free-standing (100) slab of polar orthorhombic (Pca21) ZrO2 with 6 cation layers, polar axis ∥ c, uncapped, 1×2 cell, Zr-site Be doping in the first subsurface cation plane, 1 Be and 1 O vacancy per 51 Å² by r2SCAN on r2SCAN+rVV10 geometries (remark: the same calculation in r2SCAN+rVV10 missed its lab check; the doped film is only metastable with the dopants in the middle; includes a rearrangement of a face with the dopants in the middle) => energy change on moving Be from the film's middle to the site, negative if favorable -0.675 eV per Be
a free-standing (001) film of 6 cation layers cut from monoclinic (P21/c) Hf0.5Zr0.5O2, Hf and Zr in alternate planes, 2×1 cell, bare, doped with 1 Be for Hf and 1 O vacancy per 53 Å² cell, dopants in the outermost cation layer at the face with the lower vacuum level before doping by r2SCAN+rVV10 (remark: this method missed its lab check) => energy change on moving Be from the film's middle to the site, negative if favorable -1.890 eV per Be